{"formula": "ScAu2Al", "sg": "Fm-3m, #225", "case": "point defect Ga_Al, 1 in 8", "xc": "HSE06 hybrid DFT", "density of states within about 0.4 eV of the Fermi level [states/eV per atom]": 0.338}
{"formula": "BaSrPd2Zn2", "sg": "P-3m1, #164", "xc": "r2SCAN meta-GGA", "density of states within about 0.4 eV of the Fermi level [states/eV per atom]": 0.404}